Calculated properties

When the surface reaction Ir(CH₂CCH₂)* ⟶ Ir* + CH₂CCH₂* over Si-terminated IrSi (011) (b < a < c) bearing 16.5 Si per nm² of precoverage (1.57 nm² cell) is calculated with rev-vdW-DF2 (remark: this method missed its lab check on clean surfaces' barriers; the surface itself rearranges; the barrier may be too low, as DFT didn't follow the whole path), the ETS − EIS, with the adsorbed reactant as initial state is 1.01 eV, the activation energy of the reverse reaction from the separately adsorbed products is 2.41 eV and the TS energy shift, covered minus clean surface, gas-referenced is -1.16 eV.
We ran r²SCAN+rVV10 on an O vacancy near the interface of amorphous Al₂O₃ on monolayer WSe₂ (5.8 Å into the amorphous Al2O3 from interface 1, at a site bonded to 4 Al, Fermi level at the VBM of monolayer WSe2, against O2 molecules) (remark: one site in one model; an unsure charge correction; a lower structure may be missing; not checked against measurements) and found that its formation energy of the defect with charge q = +2 is 3.28 eV.
When a pair made of a Si atom occupying an As lattice site and a Si atom occupying an As lattice site (Si_As–Si_As) in cubic GaAs (in its lowest form at each charge) is calculated with DD-r²SCAN (remark: the pair may not be bound), the relaxation volume for q = -2, EF at the VBM is -0.5 Å3, the relaxation volume of the defect with charge -2, electron chemical potential at the CBM is -37.0 Å3, the minimum dE_f/dε over defect orientations for biaxial tensile strain in the (001) plane, q = -2, EF at the VBM is 1 meV/%, the max. slope of formation energy vs. (001) biaxial tensile strain across orientational variants of the defect, q = -2, EF = VBM is 4 meV/%, the strain derivative of the defect formation energy for uniaxial stress along [110] (tensile strain positive), charge state -2, EF at the VBM, minimum over defect orientations is 0 meV/% and the max. dE_f/dε over orientations (uniaxial stress ∥ [110], tensile ε > 0, q = -2, EF = E_VBM) is 2 meV/%.
We ran DFT (LDA) on rutile-type TiO₂ with 4 substitutional Sb and 1 vacancy, both on the Ti sublattice, per 16 formula units (lowest arrangement found, stress-free, space group C2/m, the ideal rutile cell's axes a ≤ b) (remark: not checked against measurements; the rutile cell can't hold a distortion that may lower it) and found that its lattice parameter along the a axis is 4.594 Å, its cell parameter along the b axis is 4.599 Å, its c is 2.963 Å, its Vf.u. is 31.30 Å3 and its maximum deviation of the cell angles from 90° is 0.6 deg.
When the band of the skeletal bend at SiH2 bonded to N and O (mixed with the skeletal bend at C bonded to three C and N; rock of CH3 bonded to C; one mode per cell) at the reacting site before the step O-SiH2(NHtBu)* + H2O → O-SiH2(OH)* + tBuNH2 (earlier: SiH2(NHtBu)2 binds at O-H and loses NHtBu as tBuNH2) on a-InGaZnO₄ (6.9 OH/nm²) (1.2 nm² cell) is calculated with DFT (PBEsol) (remark: not checked against measurements; one small patch, and a learned potential made the glass; rough, from few k-points), the total in-plane IR intensity per cell (both components added) is 21 km/mol.
We ran HSE06 on r²SCAN geometries on an In atom (bonded to 5 O; 3.41 Å from the defect) at an O vacancy holding one H (charge +1; as H on metal; the missing O was bonded to 1 In and 2 Zn; nearest metals Zn at 1.9 Å, In at 1.9 Å, Zn at 2.4 Å, In at 3.4 Å and In at 3.5 Å) in In-Zn-O in the amorphous phase (In:Zn at. ratio 2:1) (remark: such values missed their lab check, which had only other elements; a learned potential made the glass) and found that its QCC C_Q for In-115 is 173 MHz.
We ran r²SCAN+rVV10//rev-vdW-DF2 on the reaction H2* → 2 H* on Ir(111) precovered with 5.8 I per nm² (1.03 nm² cell) (remark: the same calculation in rev-vdW-DF2 missed its lab check on clean surfaces' barriers; an adsorbed state may be short-lived; only a state on top of the layer, and a chemisorbed one may have been missed; no saddle, as the path falls straight to the products; the top lies below the separated reactants or products) and found that its activation energy along the proposed path, from the adsorbed reactant is -0.23 eV.
When interstitial C at the coincidence interface of Si-terminated CoSi2(111) with two sheets of graphene (one solute atom per 1.10 nm², matched at 3:7 surface cells, rotated by 10.9°, graphene strained by 0.1% and 0.1%) is calculated with RPBE+D4 (remark: the same calculation in r2SCAN missed its lab check; an idealized interface, with no sites tried inside the graphene; it's nearly two separate defects in one place; on the faces it's nearly two separate defects), the ΔW_sep per solute atom (Rice-Wang), solute on the CoSi₂ fracture surface, negative for embrittlement is -0.01 eV.
We ran DD-r²SCAN on a Pb atom occupying an Al lattice site (Pb_Al) in α-Al₂O₃ in R3̄c (in its lowest form at each charge) (remark: not checked against measurements) and found that its lowest eigenvalue of the elastic dipole tensor in charge state -1, with the Fermi level at the VBM (positive for lattice expansion) is 17.5 eV, its intermediate principal value of the elastic dipole tensor (positive = expansive) for charge state -1, Fermi level at the VBM is 41.1 eV and its P_max(q = -1, EF = E_VBM), largest eigenvalue of the elastic dipole tensor (positive = expansion) is 41.1 eV.
When the reaction MoH2Cp2(g) + 13 O2(g) → Mo(s) + 10 CO2(g) + 6 H2O(g) is calculated with CCSD(T) with measured sublimation enthalpies, the ΔH_298K for the reaction is -58.40 eV.
When an O atom (bonded to 3 Hf at 2.05 to 2.08 Å; 1.4 Å from the defect's centre; 2.6 Å into the amorphous HfO2 from the SiO2/HfO2 interface nearest the channel's upper face) at an O vacancy (charge 0; 1.6 Å into the amorphous HfO2 from the SiO2/HfO2 interface nearest the channel's upper face) in a stack of (001) silicon with HfO₂ over an interlayer of SiO₂ is calculated with HSE06 ΔSCF (remark: atoms' shifts narrowly missed their lab check; one small model of the interface; atoms move off their sites; the defect has rebonded away from its first site), the O 1s core-level shift relative to the same atom in the defect-free structure is -0.02 eV.
When oxygen vacancy with incorporated sulfur near the interface between amorphous SiO₂ and the amorphous InGaZnO₄ beneath it (0.3 Å into the amorphous SiO2 from interface 1) is calculated with DFT (r2SCAN) (remark: one site in one model; includes a wider rearrangement of the stack; its depth differs with its charge; the same calculation in HSE06 missed its lab check), the E(+2/0) − EV, with EV of amorphous InGaZnO₄ is 0.66 eV.
When an O atom (bonded to 2 In and 1 Ga at 1.80 to 2.31 Å) in amorphous phase of In-Ga-Zn-O with 4:1:1 cation stoichiometry (defect-free, quenched sample 6) is calculated with HSE06 on r²SCAN geometries (remark: such values missed their lab check; a learned potential made the glass), the ¹⁷O NMR quadrupolar coupling parameter C_Q is 2.17 MHz.
When the reaction Hf(N(CH3)2)2(Cp)* → Hf(N(CH3)2)(Cp)* + N(CH3)2* on Si-terminated HfSi(210) (axes b < c < a) is calculated with harmonic transition-state theory on rev-vdW-DF2 (remark: this method missed its lab check on barriers), the log10(kf/s⁻¹) at 200 °C is 2.4, the log10(kf/s⁻¹) at 300 °C is 4.4, the log10(kf/s⁻¹) at 400 °C is 5.7 and the common logarithm of the rate constant of the back reaction in s⁻¹ per site, at 300 °C and unit coverages is 5.5.
We ran PW6B95-D3(BJ)//ωB97X-D3(BJ) on the homogeneous gas-phase silylation step RhCl₃ + Si₂Cl₆ → Rh(SiCl₃)Cl₂ + SiCl₄ (remark: not checked against measurements; a ground state's spin is unsure) and found that its ΔH of reaction at 298 K is -172.0 kJ/mol.
We ran r²SCAN with HSE06 band edges on Re on Ti's site in tetragonal PbTiO3 in P4mm and found that its ZPL (h⁺ capture at q = +1) is 1.58 eV, its relaxation energy E_rel (hole capture, initial charge +1) is 0.81 eV, its mean phonon energy Eph for capture of a hole by the +1 charge state is 81 meV, its lower limit on the Huang–Rhys factor for hole capture by a center of charge +1 is 9.9, its classical activation barrier to radiationless hole capture at a centre of charge +1 is 0.19 eV and its full width at half maximum of the emission band at room temperature for hole capture at charge +1 is 0.63 eV.
When NO at the S site of a free-standing CdI2-type (1T) SnS₂ monolayer is calculated with hybrid DFT (HSE06) (remark: the same atoms are lower as another defect; such values missed their lab check), the (+/0) defect level above the top of the valence band is 0.73 eV, the (+/0) defect level below the bottom of the conduction band is 1.79 eV and the charge-state transition energy E(+1/0) on the absolute vacuum scale is -6.71 eV.
When Pt in solid solution in cubic hafnium carbide (HfC) in Fm3̄m (rich limits set by the pure elements or spontaneous vacancies, ignoring other compounds) is calculated with RPBE on r²SCAN geometries (remark: the same calculation in r2SCAN missed its lab check; this route is in doubt), the equilibrium Ea for Hf-vacancy-assisted diffusion from the ground-state site, Hf-rich is 12.46 eV and the equilibrium activation energy Q for diffusion via Hf vacancies in the C-rich limit, measured from its lowest-energy site is 9.87 eV.
When the gas-phase dissociative ionization e⁻ + AsH2(hmds) → AsH(hmds)⁺ + H + 2 e⁻ (hmds: bis(trimethylsilyl)amido) is calculated with PBE0-D3(BJ)//ωB97X-D3(BJ) (remark: not checked against measurements), the thermodynamic threshold (T = 0 K) is 9.40 eV.
When a pair made of a Zn atom occupying a Ga lattice site and a Be atom occupying a Ga lattice site (Zn_Ga–Be_Ga) in wurtzite GaN (net spin 1 μB at charge +1 and 0 μB at charge 0) is calculated with HISS + one-dimensional multiphonon theory with HSE06 coupling (remark: one charge is never the lowest (negative U); such values missed their lab check badly, and real capture can be far faster), the direct nonradiative multiphonon hole capture cross section at room temperature, initial charge state 0 is 3.4e-15 cm².
When an O atom (bonded to 1 In, 1 Ga and 1 Zn at 1.81 to 2.07 Å) in amorphous In-Ga-Zn oxide (In:Ga:Zn = 1:3:6) (defect-free, quenched sample 7) is calculated with HSE06 on r²SCAN geometries (remark: such values missed their lab check; a learned potential made the glass), the ¹⁷O NMR quadrupolar coupling parameter C_Q is 5.76 MHz.
When the Σ7 (21-30)[0001] symmetric tilt grain boundary in hcp Ru (pulled along its normal at 0 K with the lateral lattice held, 54-site bicrystal 4.3 Å across at its narrowest with boundaries 12 Å apart, 450 eV cutoff, strain counted from the clean bicrystal's length, tension positive) is calculated with RPBE, the σnn(ε = 0%) is 0.1 GPa, the σnn(ε = 3%) is 11.3 GPa, the σnn(ε = 6%) is 19.2 GPa, the σnn(ε = 9%) is 24.7 GPa, the σnn(ε = 12%) is 26.8 GPa and the σnn(ε = 12.75%) is 26.8 GPa.
When the gas-phase abstraction reaction of F atoms with In(CH₃)₃ to give In(CH₂)(CH₃)₂ and HF is calculated with transition-state theory with Eckart tunneling on ωB97M-V//ωB97X-D3(BJ) (remark: in ωB97M-V at 300 °C it's limited by collisions, so only an upper bound; overstated, as the saddle lies below the reactants; the pair may be trapped as a complex), the log10 of the high-pressure-limit rate constant (cm³ molecule⁻¹ s⁻¹) at 100 °C is -9.3, the log10 of the high-pressure-limit rate constant (cm³ molecule⁻¹ s⁻¹) at 200 °C is -9.2, the log10 of the high-pressure-limit rate constant (cm³ molecule⁻¹ s⁻¹) at 300 °C is -9.2 and the log10 of the high-pressure-limit rate constant (cm³ molecule⁻¹ s⁻¹) at 400 °C is -9.1.
We ran hybrid DFT (HSE06) on a near-interfacial germanium vacancy in a SiO₂/Si₀.₇₅Ge₀.₂₅ heterostructure ((110) orientation, Si₀.₇₅Ge₀.₂₅ strained to match Si) (6.8 Å into the Si0.75Ge0.25 from interface 1, at a site bonded to 1 Ge + 3 Si) (remark: one site in one model; a nearby site is lower; a lower state of another sort isn't counted; this method missed its lab check) and found that its trap energy ET − EV for the 0/-1 transition, with respect to the Si₀.₇₅Ge₀.₂₅ valence band is 0.49 eV, its distance below the Si₀.₇₅Ge₀.₂₅ CBM of the Fermi level at which charge states 0 and -1 have equal formation energy is 0.40 eV, its E(0/-1) − EV, with EV of amorphous SiO₂ is 4.32 eV, its (0/-1) charge transition level below the CBM of amorphous SiO₂ is 3.15 eV, its trap energy ET − EV for the -1/-2 transition, with respect to the Si₀.₇₅Ge₀.₂₅ valence band is 0.52 eV and its distance below the Si₀.₇₅Ge₀.₂₅ CBM of the Fermi level at which charge states -1 and -2 have equal formation energy is 0.37 eV.
We ran ωB97X-D3(BJ) on gaseous Ga(N(CH3)2)(C2H5)2 and found that its molecular dipole moment is 0.09 D.
We ran r²SCAN+rVV10 on initially bare rutile GeO2(110), after replacing 5.6 O per nm² by 2 Br each (1.07 nm² cell) (remark: a rebuilt layer, which a real surface needn't reach; sensitive to the slab's thickness) and found that its vacuum level offset between the modified and unmodified surfaces (modified minus unmodified), referenced to the bulk-like region of the slab is -0.90 eV.
When migration of the Ar interstitial in cubic Mo₃Al intermetallic in Pm3̄n is calculated with r²SCAN + harmonic transition-state theory (remark: not checked against measurements; most of the impurity would be trapped at vacancies, so a measured diffusivity would be lower), the base-10 logarithm of the diffusivity D (m²/s) at 100 °C is -11.9, the base-10 logarithm of the diffusivity D (m²/s) at 400 °C is -9.6, the base-10 logarithm of the diffusivity D (m²/s) at 800 °C is -8.6, the apparent activation energy of the diffusion coefficient at 400 °C is 0.37 eV and the base-10 logarithm of the Arrhenius prefactor for diffusion in m²/s at 400 °C is -6.8.
When the water-solvated [Pb(CH₂N₅)(OH)(H₂O)₃] complex (roughly square pyramidal, singlet, ligand bound by 1 ring N; ligand, in any protonation state: 5-aminotetrazolate) is calculated with B3LYP-D4/C-PCM with 12 explicit outer waters, the ⟨r(Pb–N_ring)⟩ is 2.600 Å, the average Pb–O(hydroxide) bond length is 2.259 Å, the mean Pb–O(H2O) bond length is 2.730 Å, the count of donated hydrogen bonds to outer-sphere water is 6 and the no. of H-bonds accepted from outer H₂O is 8.
When Y on Hf's site next to Zr on Hf's site in HfO2 in Pca21 (charge 0, spin 1/2, about C1 symmetry, nucleus: O with 2 Hf at 2.02 to 2.13 Å and 1 Y at 2.43 Å, 2.35 Å from the atom with the most spin) is calculated with r²SCAN on HSE06 geometries (remark: the electron may be partly the host's own; in a test radical the isotropic part was over 25% off the all-electron value), the ¹⁷O A_iso is -55.0 MHz and the ¹⁷O anisotropic hfi parameter (A∥ − a)/2 is -55.9 MHz.
We ran r²SCAN+rVV10//rev-vdW-DF2 on SiH3 adsorbed on Si-terminated tetragonal WSi2(112) precovered with 16.9 F per nm² (1.24 nm² cell) (remark: the same calculation in rev-vdW-DF2 missed its lab check on clean surfaces; the surface itself rearranges; the layer rearranges into a higher form than its reference, and a lower one may exist; an adsorbed state may be short-lived; the layer has a lower arrangement that the search missed; may include a further rebuilding of the surface) and found that its adsorption energy penalty vs. the clean surface (positive = weaker binding) is 1.16 eV.
We ran transition-state theory on r²SCAN+rVV10 on the reaction Na-O + H2 → Na-H + H-O of one molecule with one Na-O bond in amorphous Na2Si2O5 (at one 2.34 Å bond picked for a low transition state and for a low product, with the attacked Na bonded to 4 O, and the leaving O to 1 Si and 3 Na at angles of 101°, 104° and 135° to the bond) (remark: not checked against measurements; a learned potential made the glass; other bonds change too; may be several orders of magnitude too high; the search is unsure in glasses with a metal; the attacked bond doesn't fully break; no tunnelling or back reaction) and found that its log₁₀ k (k in s⁻¹, from the reactant complex, 25 °C) is -6.0 and its base-10 logarithm of the per-bond reaction rate in s⁻¹ under equilibrium with the gas phase (p = 1 bar, T = 25 °C) is -10.4.
When an interstitial F atom beneath the NiAl(100) surface with Al termination (1.5 F atoms/nm², most stable site up to 2.15 Å deep) is calculated with r²SCAN+rVV10 on rescaled rev-vdW-DF2 geometries (remark: the same calculation in rev-vdW-DF2 missed its lab check on pure metals; the clean slab may be magnetic), the reaction energy for HF(g) → F(absorbed) + ½ H₂(g) (negative if exothermic) is 2.01 eV.